compound  symmetry  method  formation energy [eV per atom]
cubic Ca3OZn  Pm-3m, #221  LDA  -1.33